Crystal & Space group & System & Functional & Remark & Result \\
\hline
Nd3CuO & Cmcm & - & Meep, on r²SCAN & - & wire grid polarizer contrast ratio at 365 nm 18.9 dB; wire grid polarizer transmission (365 nm) 64 % \\
PbPTe₃ & #148 & - & Meep, on r²SCAN with the gap of HSE06 & - & wire grid polarizer contrast ratio at 365 nm 42.7 dB; wire grid polarizer transmission (365 nm) 62 % \\
HfIr₃H & #221 & - & Meep, on r²SCAN & - & wire grid polarizer contrast ratio at 365 nm 49.5 dB; wire grid polarizer transmission (365 nm) 57 % \\
ordered Hg₀.₅Cd₀.₅As₂ & #20 & - & Meep, on r²SCAN+rVV10 with the gap of HSE06 & - & wire grid polarizer contrast ratio at 365 nm 40.6 dB; wire grid polarizer transmission (365 nm) 62 % \\
ErScNb₂Ru₄ & #123 & - & Meep, on r²SCAN & - & wire grid polarizer contrast ratio at 365 nm 45.1 dB; wire grid polarizer transmission (365 nm) 61 % \\
Re2C & R3m & - & Meep, on r²SCAN & - & wire grid polarizer contrast ratio at 365 nm 38.9 dB; wire grid polarizer transmission (365 nm) 63 % \\
HfTaIr2SnBi & P-4m2 & - & Meep, on r²SCAN with the gap of HSE06 & - & wire grid polarizer contrast ratio at 365 nm 49.8 dB; wire grid polarizer transmission (365 nm) 57 % \\
ordered CdSb₀.₅As₁.₅ & #5 & gap: HSE06, wavelength: 365, period: 100, width: 30, height: 150 & an index that was given by hand & a lower bound, with an index that was given by hand & wire grid polarizer contrast ratio at 365 nm 67.6 dB \\
antiperovskite Mg₃BiN & - & - & Meep, on r²SCAN with the gap of HSE06 & - & wire grid polarizer contrast ratio at 365 nm 50.2 dB; wire grid polarizer transmission (365 nm) 56 % \\
PbSc₂Te₃Se & #62 & - & Meep, on r²SCAN with the gap of HSE06 & - & wire grid polarizer contrast ratio at 365 nm 39.5 dB; wire grid polarizer transmission (365 nm) 62 % \\
LaY₃SnSb₃ & #221 & - & Meep, on r²SCAN & - & wire grid polarizer contrast ratio at 365 nm 24.9 dB; wire grid polarizer transmission (365 nm) 66 % \\
CuPtO₂ & #53 & - & Meep, on r²SCAN+U with the gap of HSE06 & - & wire grid polarizer contrast ratio at 365 nm 16.4 dB; wire grid polarizer transmission (365 nm) 71 % \\
RuAsSe & #14 & gap: HSE06, wavelength: 365, period: 100, width: 30, height: 150 & an index that was given by hand & with an index that was given by hand & wire grid polarizer contrast ratio at 365 nm 61.6 dB; wire grid polarizer transmission (365 nm) 57 %; 365 nm refractive index (RI) of the film 4.06; k_film(365 nm) 2.55 \\
YInAl & P63/mmc & - & Meep, on r²SCAN & - & wire grid polarizer contrast ratio at 365 nm 32.6 dB; wire grid polarizer transmission (365 nm) 66 % \\
GaGe2As & R3m & - & Meep, on r²SCAN with the gap of HSE06 & - & wire grid polarizer contrast ratio at 365 nm 32.1 dB; wire grid polarizer transmission (365 nm) 62 % \\
Ag2Pd3O9 & Immm & gap: HSE06, wavelength: 365, period: 100, width: 30, height: 150 & Meep, on r²SCAN & - & wire grid polarizer contrast ratio at 365 nm 33.4 dB; wire grid polarizer transmission (365 nm) 66 % \\
Sc₂RuIr & #225 & - & Meep, on r²SCAN & - & wire grid polarizer contrast ratio at 365 nm 32.9 dB; wire grid polarizer transmission (365 nm) 64 % \\
AgSi₂As₃ & #9 & - & Meep, on r²SCAN with the gap of HSE06 & - & wire grid polarizer contrast ratio at 365 nm 36.5 dB; wire grid polarizer transmission (365 nm) 61 % \\
MnAlSi & #129 & - & Meep, on r²SCAN+rVV10 with the gap of HSE06 & - & wire grid polarizer contrast ratio at 365 nm 33.6 dB; wire grid polarizer transmission (365 nm) 46 % \\
CaAg₂O₄ & #88 & - & Meep, on r²SCAN with the gap of HSE06 & - & wire grid polarizer contrast ratio at 365 nm 12.1 dB; wire grid polarizer transmission (365 nm) 78 % \\
ScCuSn & F-43m & - & Meep, on r²SCAN & - & wire grid polarizer contrast ratio at 365 nm 32.1 dB; wire grid polarizer transmission (365 nm) 65 % \\
Ag₃Ru₄Te₈Cl₃ & #31 & gap: HSE06, wavelength: 365, period: 100, width: 30, height: 150 & Meep, on r²SCAN with the gap of HSE06 & - & wire grid polarizer contrast ratio at 365 nm 40.1 dB; wire grid polarizer transmission (365 nm) 62 % \\
O3-NiO₂ & - & - & Meep, on r²SCAN+U with the gap of HSE06 & - & wire grid polarizer contrast ratio at 365 nm 22.9 dB; wire grid polarizer transmission (365 nm) 61 % \\
W₄Cu₂Ga₇Al₂Ge & #111 & - & Meep, on r²SCAN & - & wire grid polarizer contrast ratio at 365 nm 51.9 dB; wire grid polarizer transmission (365 nm) 59 % \\
MgHf₂CoNi₂Sb₃ & #156 & gap: HSE06, wavelength: 365, period: 100, width: 30, height: 100 & Meep, on r²SCAN with the gap of HSE06 & - & wire grid polarizer contrast ratio at 365 nm 32.1 dB; wire grid polarizer transmission (365 nm) 71 % \\
RhVO₄ & #109 & - & Meep, on r²SCAN+U with the gap of HSE06 & - & wire grid polarizer contrast ratio at 365 nm 19.0 dB; wire grid polarizer transmission (365 nm) 66 % \\
TaNbMoSi₆ & #10 & - & Meep, on r²SCAN & - & wire grid polarizer contrast ratio at 365 nm 57.9 dB; wire grid polarizer transmission (365 nm) 57 % \\
NaPb₂LaSnSe₅ & #160 & - & Meep, on r²SCAN with the gap of HSE06 & - & wire grid polarizer contrast ratio at 365 nm 59.8 dB; wire grid polarizer transmission (365 nm) 58 % \\
Ta₂ReMn & #225 & - & Meep, on r²SCAN+rVV10 & - & wire grid polarizer contrast ratio at 365 nm 41.9 dB; wire grid polarizer transmission (365 nm) 64 % \\
Al₂Te₅ & #87 & - & Meep, on r²SCAN+rVV10 with the gap of HSE06 & - & wire grid polarizer contrast ratio at 365 nm 31.3 dB; wire grid polarizer transmission (365 nm) 65 % \\
Pb₃Se₂S & #194 & - & Meep, on r²SCAN+rVV10 with the gap of HSE06 & - & wire grid polarizer contrast ratio at 365 nm 44.6 dB; wire grid polarizer transmission (365 nm) 63 % \\
Li6Cd5SnSb4 & P1 & - & Meep, on r²SCAN+rVV10 with the gap of HSE06 & - & wire grid polarizer contrast ratio at 365 nm 63.5 dB; wire grid polarizer transmission (365 nm) 58 % \\